First-principles data

crystal; space group; functional; result
PaBa2RbO5; Immm, No. 71; r2SCAN meta-GGA; electron effective mass m* 1.50 m₀
La3YNi8; R3m; r2SCAN meta-GGA; DOS(E_F) 0.48 per eV per atom
BaCuTe2Se4; I-42m; r²SCAN+rVV10; "average Bader charge of Ba 1.48 e; average Bader charge of Cu 0.44 e; average Bader charge of Te 0.34 e; average Bader charge of Se -0.65 e"
Cu4LaSi2; Cmmm, No. 65; r2SCAN meta-GGA; "G 66.1 GPa; Young's modulus 167 GPa; ν 0.26; theoretical density 6.88 g cm⁻³; bulk modulus B 118 GPa; universal elastic anisotropy (A_U) 0.44"
Co3Tm2Si5; C2/c, No. 15; r2SCAN meta-GGA; "shortest Co–Si bond length 2.23 Å; shortest Tm–Si bond length 2.82 Å"
NbNa3O4; C2/m, No. 12; r2SCAN meta-GGA; ΔE(VB1–VB2) 0.00 eV
ScAuTe2; Amm2, No. 38; r²SCAN+rVV10; "Drude plasma energy ħΩ_p 4.90 eV; rms band velocity at the Fermi level 11.3 ×10⁵ m/s; ρ·λ 23.3 ×10⁻¹⁶ Ω m²; ħω_p,min 0.40 eV; maximum Drude plasma frequency 6.14 eV; ρλ product along the best axis 14.7 ×10⁻¹⁶ Ω m²"
LiCrP2S6; C2/c; HSE06 hybrid DFT; calculated lowest direct bandgap 3.04 eV
C19H17NaO19Zn3; P1, No. 1; r²SCAN+rVV10; "avg. Bader vol. (Na) 8.5 Å^3; avg. Bader vol. (Zn) 9.3 Å^3; avg. Bader vol. (H) 3.5 Å^3; avg. Bader vol. (C) 8.5 Å^3; avg. Bader vol. (O) 16.1 Å^3"
C20H28MnNa2O26; C2/m, No. 12; r²SCAN+U+rVV10; magnetisation μ_0M 0.081 T
HgAgSeCl; Pbam, No. 55; r²SCAN+rVV10; "occupation n_4d per Ag atom 9.9; centroid of the occupied Ag 4d PDOS (E_VBM = 0) -2.97 eV; occupation n_5d per Hg atom 9.9; centroid of the occupied Hg 5d PDOS (E_VBM = 0) -6.61 eV; occupation n_4p per Se atom 4.8; centroid of the occupied Se 4p PDOS (E_VBM = 0) -3.00 eV"
Fe2CoPtN; P4/mmm; r2SCAN meta-GGA; "average Bader charge of Fe 0.95 e; average Bader charge of Co 0.62 e; average Bader charge of Pt -1.06 e; average Bader charge of N -1.46 e"